DFT results

crystal, system, theory, minimum Wiberg bond order between Zn and a carboxyl O of the ligand, greatest Wiberg BO of any Zn–O(carboxy) bond, WBO(Zn–OH), lowest Zn–OH2 Wiberg bond index, maximum Zn–OH₂ Wiberg bond index
[Zn(C2O4)(OH)(H2O)2]⁻ anion in water, "distorted trigonal bipyramidal, singlet, ligand bound by 2 carboxyl O; ligand, in any protonation state: oxalate", ωB97M-V/SMD//B3LYP-D4 with no outer waters, 0.11, 0.14, 0.25, 0.08, 0.10